First-principles data

formula & symmetry & case & expt. & method & remark & result \\
\hline
BeCN₂ & I-4m2 & Fe substituting for Be, in equilibrium with the host's decomposition products & - & r2SCAN with HSE06 band edges & further charges may be stable & formation energy E_f of the defect with charge +1 for a Fermi level at the top of the valence band -0.17 eV; formation energy E_f of the defect with charge 0 for a Fermi level at the top of the valence band 1.11 eV; formation energy E_f of the defect with charge -1 for a Fermi level at the top of the valence band 4.54 eV; formation energy E_f of the defect with charge -2 for a Fermi level at the top of the valence band 9.27 eV; formation energy E_f of the defect with charge -3 for a Fermi level at the top of the valence band 14.10 eV \\
BaCu₂GeS₄ & P3₁21 & La substituting for Ba & - & r2SCAN with HSE06 band edges & - & emission bandwidth at room temperature for hole capture by a center of charge -1 0.42 eV \\
C40 VSi₂ (10-11) surface & - & top layer 2 Si, then Si & VSi2 (P6222): work function = 3.2 eV (298 K) & DFT (r2SCAN) & - & work function 5.10 eV \\
BaCuTeF (102) surface & P4/nmm & top layer CuF, then BaTe & - & DFT (r2SCAN) & - & specific surface energy 0.35 J/m² \\
Rb4Mg3H10 & Cmce & K on Rb's site, site 8f at 0 0.04 0.36 & - & DD-RSH-CAM & - & transition level ε(0/2+) measured from the VBM 2.46 eV; transition level ε(0/2+) measured down from the CBM 3.60 eV \\
tetragonal PtS & - & Li interstitial & - & DD-RSH-CAM & - & transition level ε(0/1+) measured from the VBM 1.65 eV; donor ionization energy (0/1+) 0.02 eV \\
olivine Mn₂GeS₄ (010) surface & - & top layer a half layer of Mn, then S, from the bulk band edges & - & DFT (r2SCAN) & - & electron affinity (EA) 3.92 eV \\
ordered Ga₁.₅Al₀.₅O₃ & P-1 & O self-interstitial, at the allowed chemical potentials that minimize its formation energy & - & r2SCAN with HSE06 band edges & further charges may be stable & formation energy with the Fermi level at midgap 3.39 eV \\
MgP₂ & P4₃2₁2 & Ge substituting for P, Wyckoff site 8b, x = 0.2, y = 0.72, z = 0.44, growth conditions minimizing the defect formation energy & - & r2SCAN with HSE06 band edges & - & formation energy with the Fermi level at midgap 1.32 eV \\
Li₂MgBr₄ & Cmmm & Se substituting for Br, Wyckoff position 4j (0, 0.26, 0.5) & - & r2SCAN with HSE06 band edges & - & PL band width W(300 K) for electron capture by the 0 state 0.62 eV \\
MgCd3Se4 & P-43m & Ni on Mg's site & - & r2SCAN+rVV10 with HSE06 band edges & - & zero-phonon line for electron capture in charge state +1 1.68 eV; relaxation energy E_rel (electron capture, initial charge +1) 0.28 eV; average phonon energy for electron capture in charge state +1 20 meV; lower limit on the Huang–Rhys factor for electron capture by a center of charge +1 13.8; classical electron capture barrier ΔEb (initial charge +1) 1.77 eV; peak photon energy emitted if electron capture by the +1 charge state is radiative 1.40 eV \\
MgZnRhO₄ (101) surface & Imma & top layer Mg, then Zn and, on the other side, top layer Zn, then 4 O & - & DFT (r2SCAN) & - & mean E_surf 1.36 J/m²; average of the principal surface stresses (mean of both faces, tension positive) -1.6 N/m \\
CsNaTe & P4/nmm & I substituting for Te, at the allowed chemical potentials that minimize its formation energy & - & r2SCAN+rVV10 with HSE06 band edges & - & formation energy E_f of the defect with charge +1 for a Fermi level at the top of the valence band -1.75 eV; formation energy E_f of the defect with charge 0 for a Fermi level at the top of the valence band 1.08 eV \\
Zn₄B₆O₁₃ & I-43m & Al substituting for Zn, at the allowed chemical potentials that minimize its formation energy & - & r2SCAN with HSE06 band edges & - & formation energy E_f of the defect with charge +1 for a Fermi level at the top of the valence band -3.11 eV \\
α-Ga₄GeO₈ (010) surface & - & top layer Ga₄GeO₈, then Ga₄GeO₈, from the bulk band edges & - & DFT (r2SCAN) & - & electron affinity (EA) 4.24 eV \\
ScNi₂ (111) surface & Fd-3m & top layer a half layer of Ni, then Sc & - & DFT (r2SCAN) & - & surface relaxation Δz of the outer Ni atoms (relative to the slab center, outward positive) -0.12 Å \\